First-principles data

Calculations on YCN2F in P21/m with r2SCAN yield an average atomic basin volume of yttrium from Bader analysis of 12.6 Å³, an average atomic basin volume of carbon from Bader analysis of 5.4 Å³, an average atomic basin volume of nitrogen from Bader analysis of 15.2 Å³ and an average atomic basin volume of fluorine from Bader analysis of 12.3 Å³. Calculations on Sn2Ba in P63/mmc with r2SCAN yield an average atomic basin volume of barium from Bader analysis of 31.2 Å³ and an average atomic basin volume of tin from Bader analysis of 38.5 Å³. Calculations on IrW2B2 in Immm with r2SCAN yield an average atomic basin volume of tungsten from Bader analysis of 12.9 Å³, an average atomic basin volume of iridium from Bader analysis of 15.8 Å³ and an average atomic basin volume of boron from Bader analysis of 7.5 Å³. Calculations on Na5RbI6 in C2/m with r²SCAN+rVV10 yield an average atomic basin volume of rubidium from Bader analysis of 27.4 Å³, an average atomic basin volume of sodium from Bader analysis of 10.6 Å³ and an average atomic basin volume of iodine from Bader analysis of 57.4 Å³. With r²SCAN+U, we obtain for Ga2Cu3CaSb2O12 in Pn-3 an average atomic basin volume of calcium from Bader analysis of 11.1 Å³, an average atomic basin volume of copper from Bader analysis of 9.7 Å³, an average atomic basin volume of gallium from Bader analysis of 6.8 Å³, an average atomic basin volume of antimony from Bader analysis of 8.6 Å³ and an average atomic basin volume of oxygen from Bader analysis of 11.4 Å³. With r2SCAN, we obtain for InZnHf2 in P4/mmm an average atomic basin volume of hafnium from Bader analysis of 17.7 Å³, an average atomic basin volume of zinc from Bader analysis of 19.0 Å³ and an average atomic basin volume of indium from Bader analysis of 23.9 Å³. With r2SCAN, we obtain for Mn8MoTa3 in P3m1 an average atomic basin volume of tantalum from Bader analysis of 16.2 Å³, an average atomic basin volume of molybdenum from Bader analysis of 17.5 Å³ and an average atomic basin volume of manganese from Bader analysis of 12.9 Å³. Calculations on CaN3H13B2 in P21/c with r²SCAN+rVV10 yield an average atomic basin volume of calcium from Bader analysis of 12.9 Å³, an average atomic basin volume of boron from Bader analysis of 2.9 Å³, an average atomic basin volume of nitrogen from Bader analysis of 16.4 Å³ and an average atomic basin volume of hydrogen from Bader analysis of 6.7 Å³. With r²SCAN+rVV10, we obtain for C2H8Br2Si2 in Pbca an average atomic basin volume of silicon from Bader analysis of 5.9 Å³, an average atomic basin volume of carbon from Bader analysis of 12.2 Å³, an average atomic basin volume of hydrogen from Bader analysis of 9.8 Å³ and an average atomic basin volume of bromine from Bader analysis of 38.3 Å³. With r2SCAN, we obtain for Ca3Au4In2 in C2/m an average atomic basin volume of calcium from Bader analysis of 14.3 Å³, an average atomic basin volume of gold from Bader analysis of 30.6 Å³ and an average atomic basin volume of indium from Bader analysis of 24.4 Å³. Calculations on Sn2In2Rh3 in R-3m with r2SCAN yield an average atomic basin volume of rhodium from Bader analysis of 18.6 Å³, an average atomic basin volume of indium from Bader analysis of 19.2 Å³ and an average atomic basin volume of tin from Bader analysis of 17.3 Å³. With r²SCAN+rVV10, we obtain for Tc2Cl8F in C2/m an average atomic basin volume of technetium from Bader analysis of 11.9 Å³, an average atomic basin volume of chlorine from Bader analysis of 29.2 Å³ and an average atomic basin volume of fluorine from Bader analysis of 13.2 Å³. Calculations on CoMoTi2 in P4/mmm with r2SCAN yield an average atomic basin volume of titanium from Bader analysis of 10.2 Å³, an average atomic basin volume of molybdenum from Bader analysis of 19.9 Å³ and an average atomic basin volume of cobalt from Bader analysis of 17.4 Å³. Calculations on InRuNbMg in F-43m with r2SCAN yield an average atomic basin volume of magnesium from Bader analysis of 5.4 Å³, an average atomic basin volume of niobium from Bader analysis of 17.8 Å³, an average atomic basin volume of ruthenium from Bader analysis of 23.5 Å³ and an average atomic basin volume of indium from Bader analysis of 20.7 Å³. Calculations on FeV4 in C2/m with r2SCAN yield an average atomic basin volume of vanadium from Bader analysis of 12.1 Å³ and an average atomic basin volume of iron from Bader analysis of 15.0 Å³. Calculations on La2Ti2O7 (lanthanum dititanate) in P21 with r2SCAN yield an average atomic basin volume of lanthanum from Bader analysis of 17.7 Å³, an average atomic basin volume of titanium from Bader analysis of 7.0 Å³ and an average atomic basin volume of oxygen from Bader analysis of 13.0 Å³. With r2SCAN, we obtain for Sn7Ru2Sr3 in Cmmm an average atomic basin volume of strontium from Bader analysis of 19.9 Å³, an average atomic basin volume of ruthenium from Bader analysis of 24.4 Å³ and an average atomic basin volume of tin from Bader analysis of 30.4 Å³. With r2SCAN, we obtain for BaAg2Au in R3m an average atomic basin volume of barium from Bader analysis of 29.0 Å³, an average atomic basin volume of silver from Bader analysis of 24.6 Å³ and an average atomic basin volume of gold from Bader analysis of 29.3 Å³. Calculations on Bi5SnLa6 in C2/m with r²SCAN+rVV10 yield an average atomic basin volume of lanthanum from Bader analysis of 25.4 Å³, an average atomic basin volume of tin from Bader analysis of 46.2 Å³ and an average atomic basin volume of bismuth from Bader analysis of 47.0 Å³. With r²SCAN+rVV10, we obtain for AmKSe4 in P4/nbm an average atomic basin volume of potassium from Bader analysis of 21.4 Å³, an average atomic basin volume of americium from Bader analysis of 20.6 Å³ and an average atomic basin volume of selenium from Bader analysis of 30.2 Å³. With r²SCAN+rVV10, we obtain for ZrH2I6 in C2/c an average atomic basin volume of zirconium from Bader analysis of 14.5 Å³, an average atomic basin volume of hydrogen from Bader analysis of 7.4 Å³ and an average atomic basin volume of iodine from Bader analysis of 47.7 Å³. With r2SCAN, we obtain for VAlSrO5 in C2/c an average atomic basin volume of strontium from Bader analysis of 16.0 Å³, an average atomic basin volume of aluminum from Bader analysis of 3.4 Å³, an average atomic basin volume of vanadium from Bader analysis of 7.3 Å³ and an average atomic basin volume of oxygen from Bader analysis of 14.3 Å³. With r²SCAN+rVV10, we obtain for V2Te3Se in Pm an average atomic basin volume of vanadium from Bader analysis of 11.0 Å³, an average atomic basin volume of tellurium from Bader analysis of 32.4 Å³ and an average atomic basin volume of selenium from Bader analysis of 27.4 Å³. With r²SCAN+rVV10, we obtain for Cu2GeTe3 (copper germanium telluride) in Cc an average atomic basin volume of copper from Bader analysis of 16.7 Å³, an average atomic basin volume of germanium from Bader analysis of 21.4 Å³ and an average atomic basin volume of tellurium from Bader analysis of 34.5 Å³. With r2SCAN, we obtain for Zn2MoHf3 in Cmmm an average atomic basin volume of hafnium from Bader analysis of 15.8 Å³, an average atomic basin volume of molybdenum from Bader analysis of 22.7 Å³ and an average atomic basin volume of zinc from Bader analysis of 19.1 Å³. Calculations on MoTa4Ba3O15 in P4/mbm with r²SCAN+U yield an average atomic basin volume of barium from Bader analysis of 22.3 Å³, an average atomic basin volume of tantalum from Bader analysis of 9.1 Å³, an average atomic basin volume of molybdenum from Bader analysis of 10.5 Å³ and an average atomic basin volume of oxygen from Bader analysis of 13.6 Å³. With r2SCAN, we obtain for PdPt2Au in R-3m an average atomic basin volume of palladium from Bader analysis of 14.3 Å³, an average atomic basin volume of platinum from Bader analysis of 16.3 Å³ and an average atomic basin volume of gold from Bader analysis of 16.0 Å³. Calculations on NiMnSb4 in P2/m with r2SCAN yield an average atomic basin volume of manganese from Bader analysis of 13.8 Å³, an average atomic basin volume of nickel from Bader analysis of 13.9 Å³ and an average atomic basin volume of antimony from Bader analysis of 27.0 Å³. Calculations on Fe3Sc2Si in R-3m with r2SCAN yield an average atomic basin volume of scandium from Bader analysis of 10.9 Å³, an average atomic basin volume of iron from Bader analysis of 15.7 Å³ and an average atomic basin volume of silicon from Bader analysis of 18.2 Å³. Calculations on potassium sodalite (Al3K4Si3O12Cl) with r2SCAN yield an average atomic basin volume of potassium from Bader analysis of 20.3 Å³, an average atomic basin volume of aluminum from Bader analysis of 3.5 Å³, an average atomic basin volume of silicon from Bader analysis of 2.8 Å³, an average atomic basin volume of oxygen from Bader analysis of 18.9 Å³ and an average atomic basin volume of chlorine from Bader analysis of 41.8 Å³. With r2SCAN, we obtain for CrW2Nb in F-43m an average atomic basin volume of niobium from Bader analysis of 13.8 Å³, an average atomic basin volume of tungsten from Bader analysis of 17.8 Å³ and an average atomic basin volume of chromium from Bader analysis of 11.9 Å³. With r2SCAN, we obtain for InTiHf2N in P4/mmm an average atomic basin volume of hafnium from Bader analysis of 16.0 Å³, an average atomic basin volume of titanium from Bader analysis of 12.5 Å³, an average atomic basin volume of indium from Bader analysis of 26.8 Å³ and an average atomic basin volume of nitrogen from Bader analysis of 12.0 Å³.